DFT results

amorphous In2O3, In atom (bonded to 6 O; 3.68 Å from the defect) at an O vacancy (charge +2; the missing O was bonded to 3 In; nearest metals In at 2.2 Å, In at 2.4 Å, In at 2.6 Å, In at 3.0 Å and In at 3.4 Å) / r²SCAN (remark: such values missed their lab check, which had only other elements; a learned potential made the glass) / quadrupole coupling C_Q of ¹¹⁵In -376 MHz / field-gradient asymmetry η 0.14
a-InGaO (In:Ga = 2:1), In atom (bonded to 6 O; 2.63 Å from the defect) at interstitial H (charge -1; as a hydroxyl; nearest metals In at 2.4 Å, Ga at 2.4 Å, In at 2.6 Å, In at 2.6 Å and In at 3.1 Å) / HSE06 on r2SCAN geometries (remark: such values missed their lab check, which had only other elements; a learned potential made the glass; metals trap two of the electrons, and in HSE06 such forms are almost never as stable as charge +1; includes a lasting rearrangement of the glass) / quadrupole coupling C_Q of ¹¹⁵In -53 MHz
amorphous indium gallium zinc oxide with an atomic ratio of In:Ga:Zn = 2:3:1, In atom (bonded to 6 O; 2.40 Å from the defect) at interstitial H (charge -1; as a hydroxyl; nearest metals Ga at 2.1 Å, Ga at 2.3 Å, In at 2.4 Å, Zn at 2.7 Å and Zn at 3.2 Å) / r²SCAN (remark: such values missed their lab check, which had only other elements; a learned potential made the glass; the structure isn't a minimum in HSE06; metals trap two of the electrons, and in HSE06 such forms are almost never as stable as charge +1) / quadrupole coupling C_Q of ¹¹⁵In 239 MHz / field-gradient asymmetry η 0.43
amorphous In-Ga-Zn oxide (In:Ga:Zn = 10:1:1), In atom (bonded to 6 O; 3.85 Å from the defect) at an O vacancy (charge +2; the missing O was bonded to 4 In; nearest metals In at 2.3 Å, In at 2.5 Å, In at 2.5 Å, In at 3.1 Å and In at 3.6 Å) / r²SCAN (remark: such values missed their lab check, which had only other elements; a learned potential made the glass) / quadrupole coupling C_Q of ¹¹⁵In 94 MHz / field-gradient asymmetry η 0.62